Crystal	Space group	System	Method	Remark	Surface energy [J/m2]
Ag8In7IrTe8Se8(021) surface	C2	-	r2SCAN+rVV10	-	0.4
intermetallic MnCo2Al4(0001) surface	R-3m	-	r²SCAN	-	1.9
Hf4ON	P21/c	(10-1) surface	r2SCAN+rVV10	-	2.5
ZrTe	P4/nmm	(001) surface	r2SCAN+D4	-	0.2
zirconium titanium germanide ZrTi2Ge	P4_2/n	(121) face	r²SCAN	-	1.9
malayaite (CaSnSiO5)	-	(100) face	r²SCAN	-	0.8
ordered In0.9375Al0.0625Sb(010) surface	Cm	-	r2SCAN+rVV10	-	0.5
intermetallic Rh2HfSn(111) surface	I4/mmm	-	r²SCAN	-	1.7
Mg7HgCd16S24	Pm	(10-1) surface	r²SCAN	-	0.5
intermetallic ScPdZn(010) surface	Cmcm	-	r²SCAN	-	1.5
chromium nickel silicide CrNi15Si24	P3m1	(0001) face	r²SCAN	-	1.7
ordered Sc2Te2.5Se0.5(100) surface	C2/m	-	r2SCAN+rVV10	-	0.4
A15 Nb3Os	Pm-3n	(111) surface	r²SCAN	-	2.9
Pd3B	Pnma	(010) surface	r²SCAN	-	1.6
Bi4SnTe7	P-3m1	(0001) surface	r2SCAN+rVV10	-	0.2
Ni20AlB14	Fm-3m	(311) surface, no spin	r²SCAN	-	2.2
NaZn2F5	Cmcm	(011) surface	r2SCAN+rVV10	-	0.7
Heusler YPd2Sn(331) surface	-	-	PBEsol	-	1.3
Mg3Al9O15N(001) surface	Pm	-	r²SCAN	may be polar	1.8
NiGeSi(100) surface	F-43m	no spin	RPBE	-	0.9
Sc16Mo7SeO48(010) surface	Fmmm	-	r²SCAN	-	0.9
calcium iron oxide Ca4Fe9O17	P1	(10-1) face	r2SCAN+U+rVV10	-	1.2
yttrium antimonide Y5Sb3	P6_3/mcm	(11-22) face	r²SCAN	-	0.9
barium platinum tin antimonide BaPt2SnSb	P2_1/m	(11-2) face	r²SCAN	-	0.8
intermetallic Ti6MoRh5(100) surface	Cmmm	-	r²SCAN	-	2.1
PtAsP(100) surface	P2_13	-	r²SCAN	-	1.4
YMgNi4	F-43m	(331) surface	r²SCAN	-	1.9
Tl3SiTe3	P-1	(1-11) surface	r2SCAN+rVV10	-	0.3
β-Li2TiO3	C2/c	(13-3) surface	r2SCAN+rVV10	-	1.0
lead titanium oxide PbTiO3	Amm2	(011) face	r2SCAN+rVV10	-	1.1
Mg7SnSb8F40	P1	(1-11) surface	r²SCAN	-	0.4
ordered AlSb0.75As0.25(311) surface	P-43m	-	r2SCAN+rVV10	-	0.9